1. RaPdBr6 (space group R-3m, No. 166): PET-MAD-S 1.6 (machine-learned potential) volume 32 Å³/atom
2. Ni3In (space group P6_3/mmc, No. 194), (11-20) biaxial strain, ε = +4.5%: HSE06 hybrid DFT (remark: doubtful) energy relative to the unstrained cell -25.63 meV/atom, mean in-plane stress, positive in tension 3.979 GPa
3. PtAu (space group P63/mmc): DFT (PBEsol) resistivity from phonons at 300 K (in the basal plane) 5.564 μΩ cm, resistivity from phonons at 300 K (along c) 5.845 μΩ cm, electron-phonon coupling constant λ 0.227, electrons' mean free path at 300 K 16.78 nm; vs lab value: Au0.5Pt0.5 (alloy): resistivity 43.5 μΩ cm (quenched single-phase solid solution, approximate maximum near 50% Au)
4. YCuSnS3 (space group P21/m): HSE06 hybrid DFT mean electron mass 0.78 m_e
5. Ba2ZnSeO6 (space group Fm-3m, No. 225): DFT (PBEsol) density 6.849 g/cm³, mean distance to the nearest neighbour 2.064 Å, lattice constant a 7.934 Å, mean distance from the Zn site to its 6 nearest neighbours 2.124 Å
6. FeZn (space group Pm-3m): DFT (PBEsol) volume 12 Å³/atom
7. ordered RuGe0.2Si0.8 (space group P4/mmm, No. 123): HISS calculated band gap 0.0 eV
8. Al4NP2As (space group Cm, No. 8), lattice fixed to that of Ga4NP2As: evGW0@r2SCAN calculated band gap 1.4 eV
9. Pt3Se6S2 (space group P1, No. 1): DFT (PBEsol) volume 19 Å³/atom
10. BeZn3S3Te (space group P3m1, No. 156): HSE06 hybrid DFT calculated band gap 1.3 eV
11. ordered Sc0.25Ga0.5Al0.25N (space group P2/m, No. 10): RPA@r2SCAN (remark: doubtful: it includes the strain energy of another functional's geometry) energy of formation -0.9 eV/atom
12. Mg2Zr3Cu (space group P4/mmm, No. 123): DFT (PBEsol) volume 20 Å³/atom
13. beta-NaN3: DFT (PBEsol) (remark: without LO-TO splitting) top optical phonon 2251 cm-1
14. La6Al2O (space group Fm-3m), +0.75% uniaxial strain along [110]: r2SCAN meta-GGA lowest optical phonon at the zone centre (negative if imaginary) 15.70 cm⁻¹
15. Ba2CuSe3 (space group Immm, No. 71): HISS lowest optical phonon at the zone centre (negative if imaginary) 52.68 cm⁻¹
16. Al7N3Sb4 (space group R3, No. 146): AM05 (remark: doubtful: it includes the strain energy of another functional's geometry) energy of formation -0.3 eV/atom